DFT results

Q: What does DFT-HSE06 give for an atomically thin sheet of GeSe [R-3m] (2 layers thick) (remark: doubtful)?
A: The m<sub>e</sub>* is 0.14 m₀.

Task: estimate the DFT-r2SCAN result for the (11-20) surface of SrAu2AgZn2 [P-3m1] (8.9 Å film).
Answer: vacuum work function 3.75 eV

Q: What does PET-OMAD-S (machine-learned potential) give for a neutral Hf vacancy in Mg3Hf3Zr [P63/m] (28-atom cell, from the pure elements)?
A: The defect formation energy is 1.81 eV.

Task: estimate the HLE16 result for the (110) surface of In2MnZr2Se6 [C2/m] (10.9 Å film).
Answer: net magnetization 0.45 μB per atom

Task: estimate the DFT-r2SCAN result for ScRu<sub>2</sub>As<sub>2</sub> [Fmmm].
Answer: DOS near E<sub>F</sub> (about ±0.4 eV) 0.411 states/eV per atom

Task: estimate the AM05 result for Ta<sub>3</sub>Nb<sub>3</sub>Co<sub>4</sub>Cu<sub>2</sub> [I4/mmm] (remark: doubtful: it includes the strain energy of another functional's geometry).
Answer: formation energy -0.03 eV per atom

Task: estimate the optPBE-vdW result for the (001) surface of Pd4Au [Immm] (13.9 Å film).
Answer: vacuum work function 5.17 eV

Task: estimate the vdW-DF3-opt1 result for the Ag<sub>4</sub>SnSb(110) surface [P4/mmm] (slab thickness = 10.5 Å) (remark: doubtful: it includes the strain energy of another functional's geometry).
Answer: surface energy per unit area 0.58 J m⁻²

Task: estimate the mBEEF result for ScZnIn<sub>2</sub> [Cmcm] (remark: doubtful: it includes the strain energy of another functional's geometry).
Answer: formation energy -0.35 eV per atom

Q: What does PET-MAD-S 1.6+D3(BJ) (machine-learned potential) give for MgHgZn2Se4 [I-4]?
A: The single-crystal elastic constant C44 is 30.52 GPa, the highest Gamma-point phonon wavenumber of the calculated cell is 292.2 cm^-1, the ν<sub>VRH</sub> is 0.329, the polycrystalline longitudinal sound velocity is 3.865 km/s, the isotropic aggregate V<sub>S</sub> is 1.953 km/s and the Debye temperature from elastic constants is 223.6 K.

Q: What does DFT (LDA) give for a substitutional rhodium impurity at the copper site (Rh<sub>Cu</sub>) in BaCu<sub>2</sub>O<sub>2</sub> [I4<sub>1</sub>/amd] (substituted fraction x = 1/12)?
A: The net spin magnetisation per cell is 1.919 Bohr magnetons and the maximum local spin moment is 1.127 Bohr magnetons.

Task: estimate the EAM (force field) result for the W<sub>3</sub>Mo<sub>2</sub>(0001) surface [R-3m] (slab thickness = 4.5 Å).
Answer: surface energy per unit area 3.35 J m⁻²

Q: What does DFT (LDA) give for the YAu<sub>2</sub>Ga<sub>2</sub>(100) surface [I4/mmm] (slab thickness = 7.9 Å) (remark: doubtful: it includes the strain energy of another functional's geometry)?
A: The surface energy per unit area is 1.46 J m⁻².

Q: What does DFT-r2SCAN give for a substitutional gallium impurity at the titanium site (Ga<sub>Ti</sub>) in TiWO<sub>5</sub> [Pmm2] (with 25% gallium) (remark: doubtful)?
A: The theoretical largest energy gap near the Fermi level is 0.731 eV and the theoretical highest occupied to lowest unoccupied eigenvalue gap is 0.000 eV.

Q: What does PET-OMat-S+D3(BJ) (machine-learned potential) give for MgCu<sub>2</sub>SiSSe<sub>3</sub> [Cm]?
A: The lowest optical-branch frequency at the BZ center (negative for an imaginary mode) is 49.65 cm^-1.

Task: estimate the rVV10 result for a neutral In vacancy (site 2 of 4) in In4Ga4SSe7 [Cm] (48-atom cell, from the pure elements) (remark: doubtful: it relaxed to a cell whose proportions differ from the given one's by over 8%).
Answer: defect formation energy 2.01 eV